Simulation summary

Within DFT-HSE06, the (100) surface of Pd2Au8Al (C2/m) (20.7 Å film) (remark: doubtful: it includes the strain energy of another functional's geometry) is found to have an E_surf of 1.2 J/m². Within DFT-HSE06, a Na-for-Sr substitution in SrCa2Zn2 (C2/m, no. 12) (1 out of 5) is found to have a substitution energy of 0.4 eV. Within TPSS, NiCuAl3 (P3m1) is found to have a density of states within about 0.4 eV of the Fermi energy of 0.206 states/eV per atom. A Pb-for-In substitution (site 2 of 2) in YSc3In2N6 (Pm, no. 6) (1 out of 4) was studied in PET-MAD-S 1.6 (machine-learned potential), where its substitution energy equals 2.1 eV. A Mn-for-Mo substitution in MoAl5 (P6_322, no. 182) (doped with 12.5% manganese) was studied in r2SCAN+rVV10, where its density of states within about 0.4 eV of the Fermi energy equals 0.208 states/eV per atom. Within M06, a Ge-for-Si substitution in hafnon (HfSiO4) (1 out of 8) is found to have a calculated max. energy gap near E_F of 7.894 eV and a calculated highest occupied to lowest unoccupied eigenvalue gap of 7.894 eV. In the lab, undoped HfSiO4 (amorphous) shows a band gap of 6.0 eV. A Pb-for-Ni substitution in trirutile NiTa2O6 (1 out of 4) was studied in DFT-r2SCAN, where its cell spin magnetic moment equals 6 μB and its largest local spin magnetic moment μ_spin equals 1.700 μB. Within DFT (LDA), a Cu-for-Cd substitution (site 1 of 3) in MgCd3Hg3S7 (P1, no. 1) (1 out of 6) (remark: doubtful: it includes the strain energy of another functional's geometry) is found to have a substitution energy of 1.5 eV. Within SevenNet-l3i5 (machine-learned potential), the (010) surface of RbK2SnSb3 (Cm) (8.6 Å film) is found to have an E_surf of 0.3 J/m². A neutral Ru vacancy in CeRu2P2 (I4/mmm) (25-atom cell, from the pure elements) was studied in DFT-r2SCAN (remark: doubtful: it includes the strain energy of another functional's geometry), where its defect formation energy equals 1.3 eV. A K-for-Zr substitution in 1T-ZrTe2 (P-3m1, no. 164) (1 out of 9) was studied in OFR2, where its density of states within about 0.4 eV of the Fermi energy equals 0.376 states/eV per atom. A Hg-for-Zn substitution in MgCd2Zn2O5 (I-4m2, no. 119) (1 out of 10) was studied in DFT (LDA), where its calculated max. energy gap near E_F equals 0.246 eV and its calculated highest occupied to lowest unoccupied eigenvalue gap equals 0.246 eV. a (11-20)-oriented InGaTe surface (P3m1, no. 156) (6.2 Å thick film) was studied in DFT-HSE06, where its density of states within about 0.2 eV of the Fermi energy equals 0.129 states/eV per atom. Mg4Ga2BiSbN8 (Pm, no. 6) was studied in DFT-r2SCAN, where its electron effective mass equals 0.15 m₀. Within DFT-r2SCAN, Nb3Co4Ag (C2/m) is found to have a density of states within about 0.4 eV of the Fermi energy of 0.565 states/eV per atom, a spin polarization near E_F of 49.56 % and a largest local spin magnetic moment μ_spin of 1.495 μB. A Hf-for-Ta substitution (next to 6 N) in Ta2Nb4CN5 (Pmm2, no. 25) (1 out of 8) was studied in DFT-r2SCAN, where its density of states within about 0.4 eV of the Fermi energy equals 0.338 states/eV per atom.